DFT results

Formula; Symmetry; System; Theory; Remark; Result
rhombohedral As2TeSe2; R-3m; (01-18) slab; r2SCAN+rVV10; -; E_surf 0.3 J m⁻²
monoclinic Ti4O3N2; C2/m; -; r2SCAN; -; net spin moment 0.0 Bohr magnetons per atom
rhombohedral Hg3P2I2; R-3m; (11-20) slab; r2SCAN+rVV10; perhaps lowered by a distortion; E_surf 0.4 J m⁻²
SrZr2NbN5; P-1; -; r2SCAN; -; E_form -1.5 eV/atom
W3BC2; P-6m2; (21-30) surface; r2SCAN; -; E_surf 3.0 J m⁻²
triclinic Mo20O49; P1; -; r2SCAN+U; -; "maximum local moment m_max 1.63 μ_B; saturation magnetization 0.02 T; energy by which FM order is favored over the best competing order -22 meV per magnetic atom"
orthorhombic AgNiO3; Cmmm; -; r2SCAN; -; "bulk resistivity times mean free path, ρ_0λ 37.7 10⁻¹⁶ Ω m²; (ρλ)_min (best transport axis) 30.5 10⁻¹⁶ Ω m²; resistivity × electron MFP, worst axis 43.8 10⁻¹⁶ Ω m²; transport spin polarisation P_t (negative for minority spin) 98 %"
monoclinic NbOF; P2/m; -; r2SCAN; the magnetic order is undecided; net spin moment 0.0 Bohr magnetons per atom